DFT results

Compound & Symmetry & Method & Formation energy [eV/atom] \\
\hline
triclinic Al11NO15 & P1, #1 & r2SCAN meta-GGA & -3.13 \\
monoclinic Bi7S48Sb24W & Cm, #8 & r²SCAN+rVV10 & -0.31 \\